Calculated properties

Calculations on a neutral hafnium vacancy defect (site 2 of 2) in ordered Hf0.75Zr0.25Se2 in C2/m, No. 12 (24 atoms per supercell, pure elements as reference) with DFT (PBE) (remark: doubtful: it includes the strain energy of another functional's geometry) yield a formation energy of 7.05 eV.

With PET-OMat-S (machine-learned potential), we obtain for a neutral Pt vacancy (next to 11 Pt and 1 Ti) in TiPt8 in I4/mmm (27-atom cell, Pt-rich) a formation energy of 1.55 eV.

With r2SCAN meta-GGA, we obtain for a neutral gallium antisite on the phosphorus site (site 2 of 3) in ordered In0.8Ga0.2P0.6As0.4 in Cm, No. 8 (30 atoms per supercell, pure elements as reference) (remark: doubtful: it includes the strain energy of another functional's geometry) a formation energy of 2.45 eV.

With MACE-MPA-0+D3(BJ) (machine-learned potential), we obtain for the neutral lithium interstitial in ordered GaTe0.75Se0.25 in P3m1, No. 156 ((0001) biaxial strain ε = +2.25%, 32-atom cell, relative to the pure elements) a formation energy of -0.95 eV.

Calculations on the neutral copper interstitial in AlGaInSb3 in Cm, No. 8 (36 atoms per supercell, pure elements as reference) with DFT (PBEsol) yield a formation energy of 1.47 eV.

Calculations on a neutral indium vacancy defect in rhombohedral indium oxide (supercell of 30 atoms, under oxygen-rich conditions) with SevenNet-0 (machine-learned potential) yield a formation energy of 3.85 eV.

Calculations on a neutral copper vacancy defect in L11 CuPt (supercell of 32 atoms, under platinum-rich conditions) with DFT (PBE) yield a formation energy of 0.79 eV.

Calculations on a neutral Te-on-W antisite (site 2 of 3) in W2Se3Te in Cm (24-atom cell, from the pure elements) with MACE-MPA-0 (machine-learned potential) (remark: doubtful: it includes the strain energy of another functional's geometry) yield a formation energy of 3.31 eV.

With DFT (PBE), we obtain for a neutral oxygen self-interstitial in hafnium oxide (HfO2) in Pbca, No. 61 (supercell of 24 atoms, under oxygen-rich conditions) a formation energy of 1.38 eV.

Calculations on a neutral aluminum vacancy defect (next to 4 P) in GaAl2P2As in P3m1, No. 156 (24 atoms per supercell, pure elements as reference) with rSCAN (remark: doubtful: it includes the strain energy of another functional's geometry) yield a formation energy of 5.17 eV.

Calculations on a neutral chromium antisite on the titanium site in CrTiC2 in R-3m, No. 166 (28 atoms per supercell, pure elements as reference) with PET-OMat-S (machine-learned potential) yield a formation energy of 2.08 eV.

Calculations on a neutral sulfur vacancy defect in antifluorite sodium sulfide (supercell of 48 atoms, under sulfur-rich conditions) with DFT (PBE) (remark: doubtful: it includes the strain energy of another functional's geometry) yield a formation energy of 4.10 eV.

Calculations on a neutral germanium vacancy defect (next to 6 Pd and 3 Ti) in PdTiGe in P31m, No. 157 (27 atoms per supercell, pure elements as reference) with DFT (PBEsol) yield a formation energy of 1.57 eV.

With RPBE, we obtain for a neutral scandium antisite on the tantalum site in TaScC2 in P6_3/mmc, No. 194 (32 atoms per supercell, pure elements as reference) (remark: doubtful: it includes the strain energy of another functional's geometry) a formation energy of 1.40 eV.

Calculations on a neutral Li interstitial in NaFeF3 in Cmcm (30-atom cell, from the pure elements) with DFT (PBE) yield a formation energy of -0.48 eV.

With MACE-MPA-0 (machine-learned potential), we obtain for a neutral N vacancy (site 6 of 6) in Y2Sc3InN6 in Pm (36-atom cell, from the pure elements) a formation energy of 2.42 eV.